Q: What does vdW-DF3-opt2 give for Ta2Nb7 (C2/m) (+2% biaxial strain in the (100) plane)?
A: The electronic density of states near the Fermi level (within about 0.2 eV) is 1.456 states/eV per atom.